Computed values

When Al_Si near the interface of SiO2 with the polar (0001) and (000-1) faces of 4H-SiC (SiO2 on Si-face 4H-SiC(0001), interface 1, 5.9 Å deep in the 4H-SiC, site with 4 C neighbours) is calculated with HISS (remark: one site in one model; the same calculation in HSE06 missed its lab check), the transition level above valence band of 4H-SiC (0/-1) is 0.77 eV.